Simulation summary

Q: What does RPBE give for diffusion of the pair of substitutional Cl and a vacancy on Ru sites along the Σ3 (111)[1-10] symmetric tilt grain boundary in CsCl-type RuAl (remark: not checked against measurements)?
A: The defect formation energy at the boundary minus that of the same defect in bulk RuAl is -3.00 eV.